AlIn<sub>6</sub>N<sub>5</sub>As<sub>2</sub> in R3m, No. 160 / PBEsol / volume: 17.7 Å³/atom